We ran r2SCAN on Ag2S2Te2TiZn in Fmm2, orthorhombic and found that its E$_{f}$ is -0.59 eV atom⁻¹.

When magnesium iridium nickel carbide (MgIrNi$_{2}$C) in P4/mmm is calculated with SCAN (remark: doubtful: it includes the strain energy of another functional's geometry), the E$_{f}$ is -0.13 eV atom⁻¹.

When beryllium lead sulfide (Be$_{2}$PbS$_{3}$) in P$\bar{3}$m1 is calculated with r2SCAN+D3(BJ), the E$_{f}$ is -0.55 eV atom⁻¹.

We ran PBEsol on SnGe$_{3}$S$_{8}$ in P1 and found that its E$_{f}$ is -0.32 eV atom⁻¹.

We ran r2SCAN on FeNbF6 in Fm-3m and found that its E$_{f}$ is -2.90 eV atom⁻¹.

We ran PET-OMat-S (machine-learned potential) on cadmium aluminum sulfide (CdAl$_{2}$S$_{4}$) in I4/m and found that its E$_{f}$ is -0.91 eV atom⁻¹.

When magnesium zinc oxide (MgZn$_{4}$O$_{5}$) in I4/mmm is calculated with r2SCAN+D3(BJ) (remark: doubtful: it includes the strain energy of another functional's geometry), the E$_{f}$ is -1.86 eV atom⁻¹.

We ran optB86b-vdW on NbWRu6Si4 in I4/mmm and found that its E$_{f}$ is -0.45 eV atom⁻¹.

When TaNbO$_{2}$I$_{4}$ in Cm is calculated with MACE-MPA-0+D3(BJ) (machine-learned potential), the E$_{f}$ is -1.59 eV atom⁻¹.

We ran vdW-DF2 on intermetallic Y$_{3}$Rh$_{2}$Ag in P4/mmm (remark: doubtful: it includes the strain energy of another functional's geometry) and found that its E$_{f}$ is -0.77 eV atom⁻¹.

We ran PBEsol on hafnium scandium boride (HfSc$_{2}$B$_{6}$) in P6/mmm and found that its E$_{f}$ is -0.97 eV atom⁻¹.

We ran RPA@r2SCAN on SrHOBr in P6$_{3}$mc and found that its E$_{f}$ is -2.25 eV atom⁻¹.

We ran SevenNet-l3i5 (machine-learned potential) on calcium manganese silver germanide (Ca$_{2}$MnAg$_{3}$Ge$_{4}$) in C222 and found that its E$_{f}$ is -0.32 eV atom⁻¹.

We ran PET-OMat-S (machine-learned potential) on intermetallic MoRh$_{2}$Zn in P4/mmm and found that its E$_{f}$ is -0.32 eV atom⁻¹.

We ran r2SCAN on CsRbCd2Sb2 in P4mm and found that its E$_{f}$ is -0.52 eV atom⁻¹.

When BaCa4Cd in P4/mmm is calculated with AM05, the E$_{f}$ is -0.07 eV atom⁻¹.